DFT results

At the r2SCAN+U level, rhombohedral CoZrF6 (#148) shows a max. phonon frequency of 649 cm^-1, a frequency of the uppermost LO branch as q → 0 of 649 cm^-1, a phonon band centre of 267 cm^-1, a θ_D (from mean phonon frequency) of 513 K, a largest phonon band gap of 119 cm^-1 and a zero-point vibrational energy (ZPVE) of 49.7 meV/atom.

According to r2SCAN+rVV10, Mn2Ga2S5 (#164) has a max. phonon frequency of 449 cm^-1, a phonon band centre of 208 cm^-1, a θ_D (from mean phonon frequency) of 399 K, a largest phonon band gap of 58 cm^-1, a zero-point vibrational energy (ZPVE) of 38.7 meV/atom and a c_v at 298 K of 0.496 J/(g K).

At the r2SCAN meta-GGA level, TlAg2AsS4 (#23) shows a max. phonon frequency of 408 cm^-1, a frequency of the uppermost LO branch as q → 0 of 408 cm^-1, a phonon band centre of 156 cm^-1, a θ_D (from mean phonon frequency) of 300 K, a largest phonon band gap of 94 cm^-1 and a zero-point vibrational energy (ZPVE) of 29.0 meV/atom.

According to r2SCAN meta-GGA, lead-tin yellow type I (Pb2SnO4) (#135) has a max. phonon frequency of 615 cm^-1, a phonon band centre of 285 cm^-1, a θ_D (from mean phonon frequency) of 546 K, a largest phonon band gap of 0 cm^-1, a zero-point vibrational energy (ZPVE) of 53.0 meV/atom and a c_v at 298 K of 0.241 J/(g K).

Experimentally, Fe2O3 (hematite, R-3c) has a Debye temperature of 641 K (polycrystal, 298 K, from elastic constants). At the r2SCAN+U level, Rh2O3(II)-type Fe2O3 (#60) shows a max. phonon frequency of 671 cm^-1, a phonon band centre of 359 cm^-1, a θ_D (from mean phonon frequency) of 689 K, a largest phonon band gap of 0 cm^-1, a zero-point vibrational energy (ZPVE) of 66.8 meV/atom and a c_v at 298 K of 0.601 J/(g K).

According to r2SCAN+U, ScCrTeO6 (P-31c) has a max. phonon frequency of 752 cm^-1, a phonon band centre of 413 cm^-1, a θ_D (from mean phonon frequency) of 793 K, a largest phonon band gap of 45 cm^-1, a zero-point vibrational energy (ZPVE) of 76.9 meV/atom and a c_v at 298 K of 0.499 J/(g K).

According to r2SCAN+U, ZnCoIrO6 (#163) (remark: may be too low, without LO-TO splitting) has a max. phonon frequency of 716 cm^-1.

At the r2SCAN meta-GGA level, Nd4N2Se3 (#15) shows a max. phonon frequency of 575 cm^-1, a phonon band centre of 197 cm^-1, a θ_D (from mean phonon frequency) of 377 K, a largest phonon band gap of 170 cm^-1, a zero-point vibrational energy (ZPVE) of 36.6 meV/atom and a c_v at 298 K of 0.241 J/(g K).

According to r2SCAN meta-GGA, CuRhSnSe4 (#74) has a max. phonon frequency of 253 cm^-1, a phonon band centre of 158 cm^-1, a θ_D (from mean phonon frequency) of 303 K, a largest phonon band gap of 0 cm^-1, a zero-point vibrational energy (ZPVE) of 29.4 meV/atom and a c_v at 298 K of 0.275 J/(g K).

According to r2SCAN+U, Mg14ZnMnO16 (Pmmm) has a max. phonon frequency of 693 cm^-1, a frequency of the uppermost LO branch as q → 0 of 686 cm^-1, a phonon band centre of 382 cm^-1, a θ_D (from mean phonon frequency) of 732 K, a largest phonon band gap of 0 cm^-1 and a zero-point vibrational energy (ZPVE) of 71.0 meV/atom.

According to r2SCAN meta-GGA, ZnAu2F8 (#14) has a max. phonon frequency of 649 cm^-1, a frequency of the uppermost LO branch as q → 0 of 649 cm^-1, a phonon band centre of 273 cm^-1, a θ_D (from mean phonon frequency) of 524 K, a largest phonon band gap of 155 cm^-1 and a zero-point vibrational energy (ZPVE) of 50.8 meV/atom.

At the r2SCAN+U level, SrMn4O8 (#12) shows a max. phonon frequency of 682 cm^-1, a frequency of the uppermost LO branch as q → 0 of 675 cm^-1, a phonon band centre of 390 cm^-1, a θ_D (from mean phonon frequency) of 749 K, a largest phonon band gap of 0 cm^-1 and a zero-point vibrational energy (ZPVE) of 72.6 meV/atom.

At the r2SCAN meta-GGA level, MgSbF5 (#14) shows a max. phonon frequency of 607 cm^-1, a frequency of the uppermost LO branch as q → 0 of 607 cm^-1, a phonon band centre of 265 cm^-1, a θ_D (from mean phonon frequency) of 509 K, a largest phonon band gap of 0 cm^-1 and a zero-point vibrational energy (ZPVE) of 49.4 meV/atom.

According to r2SCAN+rVV10, L-SbOF has a max. phonon frequency of 685 cm^-1, a frequency of the uppermost LO branch as q → 0 of 664 cm^-1, a phonon band centre of 281 cm^-1, a θ_D (from mean phonon frequency) of 540 K, a largest phonon band gap of 8 cm^-1 and a zero-point vibrational energy (ZPVE) of 52.3 meV/atom.

According to r2SCAN meta-GGA, LiInMo2O8 (#15) has a max. phonon frequency of 999 cm^-1, a phonon band centre of 388 cm^-1, a θ_D (from mean phonon frequency) of 745 K, a largest phonon band gap of 55 cm^-1, a zero-point vibrational energy (ZPVE) of 72.2 meV/atom and a c_v at 298 K of 0.501 J/(g K).

At the r2SCAN meta-GGA level, CdGeO3 perovskite (Pnma) shows a max. phonon frequency of 747 cm^-1, a phonon band centre of 346 cm^-1, a θ_D (from mean phonon frequency) of 663 K, a largest phonon band gap of 7 cm^-1, a zero-point vibrational energy (ZPVE) of 64.3 meV/atom and a c_v at 298 K of 0.416 J/(g K).